Formula	Symmetry	Case	Functional	Remark	Highest zone-center phonon frequency [cm-1]
Tl2SCl6	Immm, orthorhombic	constrained to the K2SCl6 lattice	PET-MAD-S 1.6 (machine-learned potential)	without LO-TO splitting	358